* hydroxylated α-cristobalite SiO₂(101) (4.9 OH/nm², single silanols), etch step (*O)3HfF + HF(g) → (*O)2HfF2···*OH (HF adding across the Hf-O back bond; Hf in place of the reacting Si atom), 1.63 nm² cell: HSE06-D3(BJ)//r2SCAN+rVV10 (remark: not checked against measurements) ΔE_ads prior to reaction (< 0 when bound) -0.74 eV, ΔE (separated reactants → product) -0.78 eV, reaction energy ΔE at the best site identified (product minus isolated reactants) -1.23 eV
* slab of AlN(0001) passivated with NH₂ on ¾ of its uppermost Al atoms and NH₃ on the remaining ¼, at an added HF coverage of 4.0 per nm², reaction HF(g) → HF(surface, split or whole), 1.00 nm² cell: RPBE//r2SCAN+rVV10 (remark: not checked against measurements; the polar slab has an unscreened field) mean energy of reaction for building up this coverage from zero -1.60 eV, average ΔE of reaction over the coverage range from 2.0 per nm² to the present coverage -1.60 eV
* a free-standing (001) film of 6 cation layers cut from polar orthorhombic (Pca21) Hf0.5Zr0.5O2, polar axis c, Hf and Zr in alternate planes, with 1 × (F⁻ added on the positive face and H⁺ added on the negative face) per 26 Å² cell: r2SCAN+rVV10 (remark: not checked against measurements) specific surface energy (mean of both faces, relative to the crystal and free HF at 0 K) 1.4 J/m2, energy measured from the monoclinic (P21/c) bulk and a reservoir of free HF at 0 K 420.6 meV per cation, parent bulk phase energy with the monoclinic (P21/c) bulk set to zero 39.3 meV per cation
* orthorhombic YIrSi in Pnma, r2SCAN structure, axes b < a < c: PBEsol + Boltzmann transport with a constant relaxation time (remark: the same calculation in r2SCAN missed its lab check on Hall coefficients for a constant mean free path; the mean Hall coefficient's sign depends on the scattering that is assumed) ordinary Hall effect (OHE) coefficient in a weak a-axis magnetic field at 295 K (negative for electrons) 1.80 ×10⁻¹⁰ m³/C, low-field ordinary Hall constant at 295 K for a field applied along the b direction (positive if hole-like) 0.842 ×10⁻¹⁰ m³/C, 295 K low-field ordinary Hall coefficient (B along c, electrons negative, holes positive) -2.57 ×10⁻¹⁰ m³/C, 295 K ordinary Hall coeff. (low field, avg. over directions, − for electrons, + for holes) 0.025 ×10⁻¹⁰ m³/C
* aqueous Si(CH₃)₂(NH₂)-NHSiH₃ + HF₂⁻ reaction (Si–N cleavage, SiCN cluster model), 3 further explicit waters, etchant at 1 mol/L, associative path: ωB97M-V/C-PCM//B3LYP-D4 (remark: this method missed its lab check; probably overstates the barrier, as another protonated group would leave first; ωB97M-V's Si-N barriers are far below those from measured etch rates) ΔG‡(25 °C, largest rise from reactants or any earlier minimum) 76.6 kJ mol⁻¹, log10 k (Eyring, per bond, k in s⁻¹, 25 °C, 1 M etchant) -0.6
* O vacancy with 2 added F atoms near the amorphous HfO₂/amorphous In₃GaZn₂O₈ interface, 0.5 Å into the amorphous In3GaZn2O8 from interface 2: r²SCAN (remark: one site in one model; shallow levels aren't counted) equilibrium charge state over the entire bandgap of amorphous In₃GaZn₂O₈ 0.00 e
* SnO2 (P42/mnm) with Ta on 2.08% of the Sn sites (5.7×10²⁰ cm⁻³), periodic array of neutral dopants, at the undoped r2SCAN lattice, no spin-orbit coupling: TASK on r2SCAN geometries (remark: the same calculation in HSE06 missed its lab check) free-carrier optical mass for light polarised along c (rigid-band host, equal electron concentration) 0.317 m0, m*_opt ⊥ c (undoped host, rigid bands, same n) 0.383 m0
* (1̄01) twin boundary in m-HfO₂: GGA-PBEsol (remark: from thin grains and few k-points, so it can be tenths of an eV off) highest occupied eigenvalue relative to the bulk VBM 0.05 eV, lowest unoccupied level relative to the bulk CBM 0.07 eV
* the gas-phase dissociative ionization e⁻ + Hf(OMe)4(NHMe2) → Hf(OMe)4 + HNMe2⁺ + 2 e⁻: B2GP-PLYP-D3(BJ)//ωB97X-D3(BJ) (remark: not checked against measurements) 0 K thermochemical limit for the reaction 8.99 eV
* gas-phase reaction [AlMe2(NH2)]2 → 2 AlMe2(NH2): a collision-limit estimate on ωB97M-V//PBE0-D3(BJ) (remark: not checked against measurements) upper bound on log10(k∞/s⁻¹) at 200 °C -5.3, upper bound on log10(k∞/s⁻¹) at 300 °C -1.0, upper bound on log10(k∞/s⁻¹) at 400 °C 2.1
* w-CoO(0001) with a bridging OH density of 5.7 × 10¹⁴ cm⁻² (Co native oxide model), reaction O-H* + Hf(NMe2)4 → O-Hf(NMe2)3* + HNMe2 (Hf(NMe2)4 = tetrakis(dimethylamido)hafnium) at a full inhibitor layer of aniline (bound by aniline + OH* → C6H6N* + H2O; 3.6 per nm²), less one molecule per cell,, 1.40 nm² cell: optB88-vdW//r2SCAN+rVV10 (remark: not checked against measurements; other bonds change too; the reference layer relaxed to a lower form; this method nearly closes the oxide's gap) energy of the adsorbed products relative to the separated reactants -1.39 eV, overall reaction energy, separated reactants to separated products -1.38 eV
* bare ruthenium(0001), reaction [C2H3O2]* + Ti(NMe2)4 → NMe2* + [C2H3O2]Ti(NMe2)3* (Ti(NMe2)4 = tetrakis(dimethylamido)titanium) at a full inhibitor layer of acetic acid (bound by AcOH → C2H3O2* + ½ H2; 7.6 per nm²), 1.57 nm² cell, gas at 10 Pa: transition-state theory on optB88-vdW//r2SCAN+rVV10 (remark: not checked against measurements; a surface atom is drawn up, over an unknown barrier; from a constrained structure, not a true saddle; its electronic state is in doubt; with estimated vibrations) decadic logarithm of the rate coefficient in s⁻¹ for reaction out of the adsorbed state at 250 °C -47.4